Experimentally, SnTe (Fm-3m) has a band gap of 0.18 eV and a band gap of 0.3 eV (0 K). rock-salt SnTe (Fm3̄m) was studied in HSE06, where its theoretical least direct gap equals 0.24 eV and its theoretical band gap with spin-orbit coupling equals 0.00 eV.